First-principles data

* wolframite InTaO₄ in P2/c, no. 13, temperature: 300, grain: 20, mass of: Ta, mass: 114.8: Boltzmann equation in r2SCAN, with Ta's mass set to 114.8 orientationally averaged lattice thermal conductivity κ_lat with boundary scattering in 20 nm grains and the mass of one element changed (r²SCAN-BTE, T = 300 K) 4.82 W m⁻¹ K⁻¹
* Ca₂SnO₄ in Pbam, no. 55, temperature: 300, grain: 20, mass of: Sn, mass: 195.1: Boltzmann equation in r2SCAN, with Sn's mass set to 195.1 orientationally averaged lattice thermal conductivity κ_lat with boundary scattering in 20 nm grains and the mass of one element changed (r²SCAN-BTE, T = 300 K) 4.47 W m⁻¹ K⁻¹
* Ca₄SeS₃ in Pm3̄m, no. 221, temperature: 300, grain: 20, mass of: Ca, mass: 24.3: Boltzmann equation in r2SCAN, with Ca's mass set to 24.3 orientationally averaged lattice thermal conductivity κ_lat with boundary scattering in 20 nm grains and the mass of one element changed (r²SCAN-BTE, T = 300 K) 4.93 W m⁻¹ K⁻¹
* BaGa₂SiS₆ in P1, no. 1, temperature: 300, grain: 20, mass of: Ba, mass: 20.0: Boltzmann equation in r2SCAN, with Ba's mass set to 20 orientationally averaged lattice thermal conductivity κ_lat with boundary scattering in 20 nm grains and the mass of one element changed (r²SCAN-BTE, T = 300 K) 1.03 W m⁻¹ K⁻¹
* SrCaP₂ in P6̄2m, no. 189, temperature: 300, grain: 20, mass of: Sr, mass: 40.1: Boltzmann equation in r2SCAN, with Sr's mass set to 40.1 orientationally averaged lattice thermal conductivity κ_lat with boundary scattering in 20 nm grains and the mass of one element changed (r²SCAN-BTE, T = 300 K) 3.53 W m⁻¹ K⁻¹
* CdGa10O16 in R3m, temperature: 300, grain: 20, mass of: Cd, mass: 24.3: Boltzmann equation in r2SCAN, with Cd's mass set to 24.3 orientationally averaged lattice thermal conductivity κ_lat with boundary scattering in 20 nm grains and the mass of one element changed (r²SCAN-BTE, T = 300 K) 2.63 W m⁻¹ K⁻¹
* MgCd₄Se₅ in I4̄, no. 82, temperature: 300, grain: 20, mass of: Mg, mass: 112.4: Boltzmann equation in r2SCAN+rVV10, with Mg's mass set to 112.4 orientationally averaged lattice thermal conductivity κ_lat with boundary scattering in 20 nm grains and the mass of one element changed (r²SCAN-BTE, T = 300 K) 1.44 W m⁻¹ K⁻¹
* MgMoN₂ in P6₃/mmc, no. 194, temperature: 300, grain: 20, mass of: Mg, mass: 96.0: Boltzmann equation in r2SCAN+rVV10, with Mg's mass set to 96 orientationally averaged lattice thermal conductivity κ_lat with boundary scattering in 20 nm grains and the mass of one element changed (r²SCAN-BTE, T = 300 K) 12.25 W m⁻¹ K⁻¹